Computed values

formula	space group	system	method	remark	theoretical energy gap [eV]	measured
(100)-oriented Pd4Ni5 surface	I4/mmm, No. 139	7.8 Å thick film	PBEsol+DMFT	-	0.00	-
Ni2AgSn	Ama2, No. 40	-	DFT-HSE06	-	0.00	-
Cd4HgS4Se	Imm2	(100) surface, 8.3 Å film	DFT-r2SCAN	-	1.60	-
Ru4Co4Si3Ge	Pm, No. 6	-	DFT-PBEsol	-	0.00	-
Hf3Sc3Au8	Amm2	-	DFT-r2SCAN	-	0.00	-
(100)-oriented CsHO surface	Pnma, No. 62	4.4 Å thick film	DFT-r2SCAN	-	3.32	-
(100)-oriented Y2Sc2CSb2 surface	I4/mmm, No. 139	11.1 Å thick film	MS1	-	0.00	-
(0001)-oriented triiron silicide surface	P6_3/mmc, No. 194	4.1 Å thick film	HSEsol	-	0.00	bulk Fe3Si (Fm-3m): band gap = 0 eV (metallic, no gap)
SiGeBi6O14	C2	-	DFT-HSE06	-	0.00	-
TiPtAu	I4mm	(110) surface, 9.4 Å film	DFT-PBEsol	-	0.00	-
Ge2PtS2Te2	C2/m, No. 12	2D form, 2 monolayers	HSE06+D3	-	1.13	-
Ga3Al2P4Sb	Imm2, No. 44	-	DFT (LDA)	-	0.67	-
TiVC	R3m, No. 160	-	rVV10	-	0.00	-
(11-20)-oriented ZnSnSbBi surface	R3m, No. 160	4.5 Å thick film	r2SCAN+SOC	-	0.50	-
(010)-oriented MgCd2Zn2S5 surface	Cm, No. 8	7.9 Å thick film	r2SCAN+D4	-	2.74	-
YBiO4	P2/c, No. 13	-	DFT-HSE06	doubtful: this method may have relaxed the cell to another structure than the given one	2.51	-
ε-Ti2N	P42/mnm	(001) surface, 7.5 Å film	BLYP	-	0.00	-
(100)-oriented Ta5W surface	Cmmm, No. 65	13.8 Å thick film	DFT-r2SCAN	-	0.00	-
(100)-oriented PdAu2Zn6 surface	C2/m, No. 12	8.3 Å thick film	HISS	-	0.00	-
AlTiSiN	P63mc	(10-10) surface, 12.3 Å film	DFT-PBEsol	doubtful: a label or description may not fit the structure that was computed	0.00	-
Pt4AgCu5	P4/mmm	-	DFT-r2SCAN	-	0.00	-
P4N6O	Pnnm, No. 58	-	AM05	-	4.31	-
(010)-oriented Bi3AsS3 surface	P2_1/m, No. 11	6.2 Å thick film	DFT-r2SCAN	-	0.17	-
RhZnSb	F-43m	(110) surface, 17.1 Å film	DFT-HSE06	-	0.00	-
(100)-oriented Ca2Ag3In2 surface	C2/m, No. 12	15.3 Å thick film	DFT (LDA)	-	0.00	-
CsAg2Cl3	Cmcm, No. 63	-	HSE06@PBE	-	3.72	-
(110)-oriented Ti2RuRh surface	Fm-3m, No. 225	10.8 Å thick film	DFT-HSE06	-	0.00	-
Na2PtC6N6	P-31m, No. 162	-	DD-RSH-CAM	-	9.86	-
(010)-oriented Sn5S6 surface	C2/m, No. 12	11.2 Å thick film	BEEF-vdW	-	0.67	-
(100)-oriented Ti5IrGa2 surface	I4/mmm, No. 139	9.0 Å thick film	DFT-HSE06	-	0.00	-
Ti3GaAl2	-	(100) film, about 8 Å thick ({112} on the underlying tetragonal axes), with Sn for the outermost Al	WC	-	0.00	-
(11-20)-oriented TiV3C2P2 surface	P3m1, No. 156	7.6 Å thick film	HSEsol	-	0.00	-